Within HSE06, the (10-11) surface of Cu6GeWS8 (space group P63mc) (ending in 2 S over Cu, from the bulk band edges) is found to have an electron affinity (EA) of 4.53 eV. Within r2SCAN, a (110)-oriented chalcopyrite AgAlSe2 surface (Se-terminated, with AgAl beneath, from the bulk band edges) is found to have an electron affinity (EA) of 4.19 eV. Within r2SCAN, the (110) surface of BeO (space group P42/mnm) (ending in half a plane of Be2O2 over Be, from the bulk band edges) is found to have an electron affinity (EA) of -0.55 eV. In experiments on BeO (P63mc), the electron affinity is 1.5 eV. The (110) surface of Ag3CuIn4Te8 (space group P-4) (ending in Te over Ag2In2Te2, from the bulk band edges) was studied in HSE06, where its electron affinity (EA) equals 4.40 eV. a (110)-oriented PbTe2 surface (space group Pa-3, cubic) (terminated by PbTe2 (out of Pb2Te2), with Te beneath, from the bulk band edges) was studied in HSE06, where its electron affinity (EA) equals 3.70 eV. Within HSE06, the (001) surface of Rb2CdCl4 (space group I4/mmm) (ending in Cl over Rb, from the bulk band edges) is found to have an electron affinity (EA) of 2.34 eV. The (001) surface plane of merwinite (Ca3MgSi2O8) (terminated by O (out of CaO2), with CaO (out of CaO2), Si, SiO2, Ca, CaO3, O, Mg, Mg, O, CaO3, Ca, SiO2, Si, CaO2, CaO2 and Si beneath, from the bulk band edges) was studied in HSE06, where its electron affinity (EA) equals 0.18 eV. a (100)-oriented HgCd3Te4 surface (space group P-43m, cubic) (terminated by Cd (out of HgCd), with 2 Te beneath, from the bulk band edges) was studied in r2SCAN+rVV10, where its electron affinity (EA) equals 4.51 eV. The (010) surface plane of lisiguangite (BiCuPtS3) (BiCuPtS3-terminated, with BiCuPtS3 beneath, from the bulk band edges) was studied in HSE06, where its electron affinity (EA) equals 4.40 eV. Within HSE06, a (100)-oriented NaNbO2F2 surface (space group P21/c, monoclinic) (F-terminated, with Na beneath, from the bulk band edges) is found to have an electron affinity (EA) of 3.25 eV. a (10-14)-oriented GeAs2Se4 surface (space group R-3m, rhombohedral) (Se-terminated, with As beneath, from the bulk band edges) was studied in r2SCAN+rVV10, where its electron affinity (EA) equals 4.37 eV. a (001)-oriented Ca3Si2O7 surface (space group P21/c, monoclinic) (O-terminated, with Ca and SiO2 beneath, from the bulk band edges) was studied in r2SCAN, where its electron affinity (EA) equals 1.07 eV.